Computed values

crystal; symmetry; method; remark; E_mix (ref. Pd2InHf and Pd2InGa, both P4/mmm) [meV/atom]
Pd6In3Hf2Ga; Cmmm; LDA; doubtful: it includes the strain energy of another functional's geometry; -17.43